{"formula": "ordered Hf0.5Ti0.5Si", "sg": "P21/m", "xc": "PBE", "electronic density of states near the Fermi level (within about 0.2 eV) [states/eV per atom]": 0.288}
{"formula": "ZrSeTe", "sg": "P3m1", "case": "two-dimensional crystal, 1 layer", "xc": "PBE+D3(BJ)", "electronic density of states near the Fermi level (within about 0.2 eV) [states/eV per atom]": 0.265}
{"formula": "Ba3Al2Si2", "sg": "Immm", "case": "(100) surface, 8.5 Å film", "xc": "PBEsol", "electronic density of states near the Fermi level (within about 0.2 eV) [states/eV per atom]": 0.846}
{"formula": "HfZrSe2Te2", "sg": "P2/m", "case": "two-dimensional crystal, 2 layers", "xc": "PBE+D3(BJ)", "electronic density of states near the Fermi level (within about 0.2 eV) [states/eV per atom]": 0.199}
{"formula": "ε-Ti2N", "sg": "P42/mnm", "case": "(001) surface, 4.5 Å film", "xc": "PBEsol", "electronic density of states near the Fermi level (within about 0.2 eV) [states/eV per atom]": 1.064}
{"formula": "(010) Fe5CoNi2 surface", "sg": "Cmm2", "case": "5.8 Å film", "xc": "vdW-DF-cx", "electronic density of states near the Fermi level (within about 0.2 eV) [states/eV per atom]": 1.014, "spin polarisation near the Fermi level [%]": -57.08, "maximum local spin moment [Bohr magnetons]": 2.979}
{"formula": "(110) TiMoNi4 surface", "sg": "C2/m", "case": "5.0 Å film", "xc": "PBEsol", "electronic density of states near the Fermi level (within about 0.2 eV) [states/eV per atom]": 1.251}
{"formula": "Pd2LiBi", "sg": "Fm-3m", "xc": "PBEsol", "electronic density of states near the Fermi level (within about 0.2 eV) [states/eV per atom]": 0.446, "mean carrier speed at the Fermi energy [10⁵ m/s]": 6.680}